DFT results

crystal  case  functional  remark  result
thermal ALD of WSi2 on Si-terminated tetragonal WSi2(112) from WOCl4, then SiH3CH3  doses: 10 Pa for 2 s then 100 Pa for 10 s, with 5 s purges  a mean-field microkinetic model on rev-vdW-DF2 (worse than guessing on published processes)  this model missed its lab check; some by-products' volatility is assumed; saturation is unsure, as dense layers rebuild the surface; no growth of WSi2, with solid C favoured; that may be false, as this functional puts deposition too far uphill  net growth per cycle of silicon at a deposition temperature of 100 °C 0.00 atoms/nm²; net growth per cycle of tungsten at a deposition temperature of 100 °C 0.00 atoms/nm²
thermal ALD process for TaSi2 with TaI5 as the first precursor and SiH2I2 as the second reactant on Si-terminated TaSi2(10-12)  doses: 10 Pa for 2 s then 100 Pa for 10 s, with 5 s purges  a mean-field microkinetic model on RPBE//rev-vdW-DF2 (worse than guessing on published processes)  this model missed its lab check; growth from the precursor alone may be false; saturation is unsure, as dense layers rebuild the surface; no growth of TaSi2; that may be false, as this functional puts deposition too far uphill  net growth per cycle of silicon at a deposition temperature of 200 °C 0.00 atoms/nm²; net growth per cycle of tantalum at a deposition temperature of 200 °C 0.00 atoms/nm²; net growth per cycle of silicon at a deposition temperature of 300 °C 0.035 atoms/nm²; net growth per cycle of tantalum at a deposition temperature of 300 °C 0.018 atoms/nm²
thermal ALD of TiSi2 on Si-terminated C54-TiSi2(111) from Ti(N(CH3)2)4, then Si2Cl6, then H2  doses: 10 Pa for 2 s then 100 Pa for 10 s then 100 Pa for 10 s, with 5 s purges  a mean-field microkinetic model on optB88-vdW//rev-vdW-DF2 (worse than guessing on published processes)  this model missed its lab check; growth from the precursor alone may be false; the model has no sink for the precursor's carbon, so any that stays limits growth; saturation is unsure, as dense layers rebuild the surface; no growth of TiSi2, with solid C favoured; that may be false, as this functional puts deposition too far uphill; the precursor alone deposits more if its residues can form a compound  net growth per cycle of silicon at a deposition temperature of 200 °C 0.00 atoms/nm²; net growth per cycle of titanium at a deposition temperature of 200 °C 0.00 atoms/nm²